Simulation summary

Within ωB97M-V//ωB97X-D3(BJ), gaseous MoMe2 (name: dimethylmolybdenum) (remark: a ground state's spin is unsure; spin-contaminated) is found to have an anion relaxation energy (E_relaxed − E_neutral geometry) of -0.03 eV.
a single Ir adatom on a pseudomorphic Ir overlayer one atomic layer thick on Cu(111) was studied in transition-state theory on PBEsol (remark: not checked against measurements; the adatom is partly embedded, or the surface buckles under it; the added element's arrangement is assumed; the prefactor is assumed, and may be tenfold off), where its jump rate per path along the easiest diffusion direction at 25 °C equals 7100 s⁻¹, its jump rate per path along the easiest diffusion direction at 100 °C equals 560000 s⁻¹, its jump rate per path along the easiest diffusion direction at 250 °C equals 8.7e+07 s⁻¹ and its jump rate per path along the easiest diffusion direction at 400 °C equals 1.5e+09 s⁻¹.
Within r²SCAN, off-center Cl on Pt's site in PtSi (Pnma) (remark: not checked against measurements; the crystal distorts easily, so it may depend on the cell; may depend on the cell's size) is found to have a relative formation energy of Cl (most stable site = 0) under extreme Pt-rich conditions, at which a native defect forms at no energy cost of 1.01 eV, a relative formation energy of Cl (most stable site = 0) under extreme Si-rich conditions, at which a native defect forms at no energy cost of 0.00 eV and a relative formation energy of Cl (most stable site = 0) at chemical potentials midway between the two limits of 0.45 eV.
tetragonal (P42/nmc) ZrO2 with Ce on 3.12% of the cation sites (stress-free, one quasi-random Zr31CeO64 cell) was studied in HSE06 on r2SCAN+rVV10 geometries (remark: not checked against measurements), where its computed bandgap energy (counting any defect levels) equals 4.35 eV.
GaN, layered hexagonal, buckling suppressed by constraint, Gd dopant on 16.7% of cation sites (zero pressure, one Ga40Gd8N48 SQS) was studied in HSE06 on r2SCAN+rVV10 geometries (remark: not checked against measurements; 4f levels left out), where its valence-band maximum relative to that of the wurtzite phase, aligned at the anions equals 0.67 eV and its lowest unoccupied level relative to that of the wurtzite phase, aligned at the anions equals -0.15 eV.
Within r2SCAN+rVV10, a full inhibitor layer of trichloro(propyl)silane (bound by Si(nPr)Cl3 → SiC3H7* + 3 Cl*) on Mo (110), bare (surface cell area 1.54 nm², 2.0 molecules nm⁻²) (remark: the first product reacted further) is found to have an average length of the Si–Mo bonds anchoring the molecules to the surface of 2.60 Å, a mean net Bader charge of the largest adsorbed fragment per molecule of -0.15 e and an inhibitor-induced change in the dipole moment of the cell, relative to the uninhibited surface, positive if its positive end points away from the surface of 0.63 e Å.
Y on W's site beside a vacancy of S in free-standing monolayer 2H-WS2 was studied in HSE (remark: such sites, shapes and spins missed their lab check), where its net magnetic moment from spin at q = -2 equals 1 μ_B, its d_NN(Y–S), q = -2 equals 2.60 Å and its Bader net charge on yttrium in charge state -2 equals 1.72 e.
Within HSE06 on r2SCAN geometries, an O atom (of a hydroxyl; neighbours Ga at 1.88 Å (which has 4 O), Ga at 1.96 Å (6 O); H at 1.002 Å; 1.0 Å from the defect) at interstitial H (charge -1; as a hydroxyl; nearest metals Ga at 2.4 Å, Ga at 2.4 Å, Ga at 2.6 Å, In at 2.9 Å and In at 3.1 Å) in amorphous InGaO_x (In/Ga = 1/1) (remark: such values missed their lab check; a learned potential made the glass; it may ionize in a larger cell; metals trap two of the electrons, and in HSE06 such forms are almost never as stable as charge +1; includes a lasting rearrangement of the glass) is found to have a C_Q(¹⁷O) of 5.30 MHz and an EFG asymmetry parameter η of 0.56.
A C_{O}-V_{O} pair in monoclinic hafnium(IV) oxide (energetically preferred configuration in each charge state) was studied in r²SCAN (remark: not checked against measurements), where its relaxation volume of the defect with charge -2, electron chemical potential at the VBM equals 7.7 Å³, its relaxation volume for q = -2, E_F at the CBM equals 5.9 Å³, its sensitivity of the defect formation energy to biaxial tensile strain in the (001) plane, charge state -2, electron chemical potential at the VBM equals -114 meV/% and its dE_f/dε (uniaxial stress ∥ [100], tensile ε > 0, q = -2, E_F = E_VBM) equals -136 meV/%.
Ga–Sb bond cleavage in GaCl2(H2O)-SbH2 (a cluster model of GaSb) by HCl in aqueous solution (3 extra waters included explicitly, relative to the preassociated etchant at 1 M, direct path without adduct, other than the lowest found) was studied in LC-ωPBE-D3(BJ)/SMD//B3LYP-D4 (remark: this method missed its lab check; the metal has fewer neighbors than in many solids, so may react far more easily than its film; the metal may hold too few waters; ωB97M-V's barriers on metals are below measured ones), where its free energy of activation ΔG_act (25 °C, max. rise from reactants or any prior minimum) equals 59.4 kJ mol⁻¹.
Within r²SCAN, an In atom (bonded to 6 O; 3.45 Å from the defect) at an O vacancy (charge +2; the missing O was bonded to 1 In, 1 Ga and 2 Zn; nearest metals Zn at 2.3 Å, In at 2.7 Å, Zn at 2.7 Å, Ga at 2.9 Å and Ga at 3.3 Å) in amorphous oxide with a metal composition of In:Ga:Zn = 3:1:2 (remark: such values missed their lab check, which had only other elements; a learned potential made the glass) is found to have a ¹¹⁵In NQCC (C_Q) of -222 MHz and an EFG asymmetry parameter η of 0.87.
the δ-Ni2Si(100) slab in which one Ni atom 4.4 Å below the Ni-terminated surface is replaced by B (shortest axis b, longest axis c) was studied in r2SCAN+rVV10 on rescaled rev-vdW-DF2 geometries (remark: the same calculation in rev-vdW-DF2 missed its lab check on pure metals; the clean slab may be magnetic), where its E_f(B_Ni) vs. BH3(g) − 3/2 H2(g) and FM solid Ni equals 1.70 eV.
bare Pt(111) following bromine adsorption, 1.2 × 10¹⁴ cm⁻² Br added (cell area 0.80 nm²) was studied in r2SCAN+rVV10 (remark: from a provisional projection; r2SCAN+rVV10's magnetism here may be an artefact), where its mean bromine–platinum ICOHP for added bromine bound to 3 platinum atoms in a face-centered cubic hollow site equals -1.67 eV and its average Br-Pt bond order (ICOBI) for added Br at an fcc hollow site bonded to 3 Pt equals 0.26.
wurtzite GaN alloyed with Sc at 25% of the cation sites ((0001) film, 0% biaxial strain, Ga36Sc12N48 SQS cell, homogeneous polarization switching via the h-BN-like structure) was studied in DFT-LDA (remark: the same calculation in r2SCAN+rVV10 missed its lab check; real films switch at far lower fields), where its intrinsic coercive field from the maximum slope of the switching path, forward equals 29.5 MV/cm and its intrinsic coercive field from max. dE/dP along the path, backward switching equals 29.7 MV/cm.
An O atom (in OH; bonded to H, and to Si of the surface; donating an H bond to O) of reacted EtCOOH (split into C3H5O (on Ni and Si) and OH (on Si)) on bare Pnma-NiSi(010) (shortest cell edge along b) (adsorbed at a surface density of 0.89 × 10¹⁴ per cm²) was studied in RPBE ΔSCF on r2SCAN+rVV10 geometries (remark: not checked against measurements; the thin slab distorts; the surface is metastable, as it has a lower form; other products may be lower), where its core-level O 1s binding-energy shift (relative to O bonded to H and C in gaseous EtCOOH, after adding the adsorbate-free surface's work function) equals -4.11 eV.
the aqueous oxidation of the Si-Si bond of Si(SiH3)2(OH)-SiH3 (a cluster model of silicon) by H2O2 with F⁻ (stepwise oxidation by 1 molar preassociated etchant with 3 added explicit waters) was studied in r2SCAN-D4/SMD//B3LYP-D4 (remark: this method missed its lab check), where its ΔG of the reactant complex vs. separated reactants (25 °C) equals 3.0 kJ mol⁻¹, its first transition-state free energy with respect to infinitely separated reactants (silicon–oxygen bond formation and hydrogen transfer, 25 °C) equals 51.9 kJ mol⁻¹, its Gibbs free energy of the intermediate (bond intact) relative to the separated reactants at 25 °C equals 49.8 kJ mol⁻¹, its G(TS2) − G(separated reactants) for Si–O bond making, Si–Si and O–O bond breaking and H transfer at 25 °C equals 46.6 kJ mol⁻¹ and its relative Gibbs energy of the post-reaction complex (25 °C, separated reactants as zero) equals -492.2 kJ mol⁻¹.
Within PBE0-D3(BJ), gaseous Pb(NH2)2 is found to have a d(Pb-N), centre to ligand of 2.120 Å, an intrinsic atomic orbital charge on the central Pb of 0.76 e and a QTAIM charge on the central Pb of 1.06 e.
Within r2SCAN on r2SCAN+rVV10 geometries, the reaction Si-O + H2O → Si-OH + H-O of one molecule with one Si-O bond in a-SiO_x with x = 1.75 (simulation cell: Si40O70) (single typical site: bond length 1.62 Å, Si under attack with 4 O neighbors, departing O with 2 Si neighbors and a bond angle of 127°) (remark: not checked against measurements; the glass is a bond-switching model) is found to have a pre-reactive complex energy relative to the separated reactants (free molecule and empty glass) of -0.26 eV.
Within detailed balance with unit sticking on rev-vdW-DF2, CH3C(CH2)CCH adsorbate on Ru/Si-terminated RuSi(110) in the CsCl structure (remark: this method missed its lab check on binding energies) is found to have a log10(k_d/s⁻¹) for desorption at 200 °C of -5.8, a log10(k_d/s⁻¹) for desorption at 300 °C of -1.3 and a log10(k_d/s⁻¹) for desorption at 400 °C of 1.8.
Within ωB97M-V//ωB97X-D3(BJ), dissociative electron capture by SeS yielding Se⁻ + S in the gas phase (remark: not checked against measurements) is found to have a 0 K thermochemical threshold energy of 1.77 eV.
The etch step (*Si)3Si• + BCl3(g) → (*Si)3SiCl + BCl2(g) (the dangling bond taking Cl from BCl3) on Si(111) with a single hydrogen atom chemisorbed on each first-layer silicon atom (in-plane cell area of 1.15 nm²) was studied in HSE06-D3(BJ)//r2SCAN+rVV10 (remark: its k-points omit Γ, so the gap may be too wide), where its computed electronic band gap of the thin slab prior to the step, with surface states included equals 1.50 eV, its position of the slab's highest filled level prior to reaction, with the vacuum level set to zero equals -5.30 eV, its lowest unoccupied level of the slab relative to the vacuum level before reaction equals -3.79 eV, its computed gap between the highest occupied and lowest unoccupied levels of the thin slab at the TS, including surface states equals 1.29 eV, its computed electronic band gap of the thin slab model at the end of the step, including surface states, with any evolved gas removed equals 1.85 eV and its top of the slab's occupied states relative to vacuum at the end of the step, with any evolved gas removed equals -5.49 eV.
Within RPBE on r2SCAN geometries, nickel vacancy in amorphous Ni50Ta50 (arithmetic mean over sites) (remark: not checked against measurements; a learned potential made the glass; only 2 sites gave a value; sites were chosen for an easy hop of the host's atom) is found to have a jump barrier of a neighbouring Ni atom into the vacant site of 1.35 eV.
Ga on Si's site in zinc-blende GeSi (F-43m) was studied in HSE, where its minimum Ga–Ge interatomic distance in charge state 0 equals 2.41 Å and its gallium displacement from the lattice site in the 0 charge state equals 0.01 Å.
Within r2SCAN+rVV10, wurtzite MgO with 4 Be for Mg in 16 formula units (stress-free, lowest-energy arrangement identified) (remark: not checked against measurements; the wurtzite cell's phonons weren't tested) is found to have an energy relative to the rock-salt phase of -0.2 meV per formula unit.
the reaction in which H2O2 oxidizes the Si-Si bond of the silicon model cluster Si(OH)3-SiH3 in water (1 mol L⁻¹ etchant, stepwise oxidation mechanism, no extra explicit waters) was studied in r2SCAN-D4/SMD//B3LYP-D4 (remark: this method missed its lab check), where its ΔG of the reactant complex vs. separated reactants (25 °C) equals 17.7 kJ mol⁻¹, its first transition-state free energy with respect to infinitely separated reactants (silicon–oxygen bond formation and hydrogen transfer, 25 °C) equals 112.0 kJ mol⁻¹, its ΔG(INT) vs. separated reactants (adduct, 25 °C) equals 66.0 kJ mol⁻¹, its G(TS2) − G(separated reactants) for Si–O bond making, Si–Si and O–O bond breaking and H transfer at 25 °C equals 55.2 kJ mol⁻¹ and its relative Gibbs energy of the post-reaction complex (25 °C, separated reactants as zero) equals -530.6 kJ mol⁻¹.
The reaction Ru(EtCp)2 → C14H17Ru* + H* (dissociative adsorption) on bare Ir(111) facet (surface supercell of 1.02 nm²) was studied in r2SCAN+rVV10 (remark: not checked against measurements), where its energy change from the separated reactants to the product, at the best site located equals -1.31 eV.
Si-O bond breaking by NH2O⁻ in the water-solvated Si(CH3)(OH)2-OSiH3 cluster model of a low-permittivity organosilicate (3 additional explicit H₂O, etchant at 1 mol L⁻¹, associative reaction path) was studied in ωB97M-V/C-PCM//B3LYP-D4 (remark: this method missed its lab check), where its ΔG of the reactant complex vs. separated reactants (25 °C) equals -31.3 kJ mol⁻¹, its activation free energy from the separated reactants to the first transition state (Si–O bond formation) at 25 °C equals 19.1 kJ mol⁻¹, its ΔG(INT) vs. separated reactants (adduct, 25 °C) equals 7.4 kJ mol⁻¹, its ΔG(isolated reactants → transition state 2) for cleavage of the Si–O bond at 25 °C equals 26.8 kJ mol⁻¹ and its relative Gibbs energy of the post-reaction complex (25 °C, separated reactants as zero) equals -18.1 kJ mol⁻¹.
the aqueous equilibrium [PtCl2(OH)2(H2O)2] ⇌ [PtCl2(OH)3(H2O)]⁻ + H⁺ was studied in r2SCAN-D4/SMD//B3LYP-D4 with no outer waters and a literature proton hydration energy (remark: the same calculation in ωB97M-V/SMD missed its lab check; the method's mean absolute error on like measurements is 4.0 log units), where its −log₁₀ K_a (T = 25 °C) equals 2.6.
A PKA on the O sublattice of magnesium monoxide (No. 225) (E_PKA = 106 eV, single run, coordination 6 Mg, 184-atom box, 0 K, recoil angle ≈3° to [100] and 3° to a PKA-to-neighbor bond vector, impact parameter b = 0.1 Å for Mg 2.1 Å ahead) was studied in RPBE on r2SCAN geometries (remark: not checked against measurements), where its trajectory maximum of E_pot − E_pot(perfect crystal) equals 65.62 eV.
ordinary Ga–O bond in the vicinity of the interface of amorphous Al2O3 on amorphous InGaZnO4 (2.3 Å into the amorphous InGaZnO4 from interface 1, total charge 0, reaction: among the atoms of Ga-O + H2, a step that breaks Ga-O, In-O, In-O, In-O, Zn-O, Zn-O, Zn-O, O-Al and H-H and forms In-O, In-O, Zn-O, Zn-H, Zn-O, O-H and O-Al) was studied in HISS + transition-state theory with a kT/h prefactor (remark: one path at one site in one model; a more direct path may be much lower; may include a change elsewhere in the stack; not checked against measurements), where its log10(k_forward [s⁻¹]), ZPE included, at 125 °C equals 0.6, its log10(k_forward [s⁻¹]), ZPE included, at 400 °C equals 5.8, its log10 k_−1 (k_−1 in s⁻¹, reverse step, ZPE-corrected) at 125 °C equals 6.2 and its log10 k_−1 (k_−1 in s⁻¹, reverse step, ZPE-corrected) at 400 °C equals 9.2.
Boron hopping between interstitial positions in rhodium monosilicide (No. 62) was studied in r²SCAN (remark: not checked against measurements), where its E_m (3D diffusion, without ZPE) equals 1.52 eV and its activation barrier for 3D migration including zero-point vibrational energy equals 1.49 eV.
the gas-phase AlCl3 + SiH4 silylation product complex before separation into Al(SiH3)Cl2 and HCl (total electron spin 0) was studied in ωB97M-V//ωB97X-D3(BJ) (remark: not checked against measurements), where its enthalpy at 298 K with respect to the infinitely separated reactants equals 114.9 kJ mol⁻¹.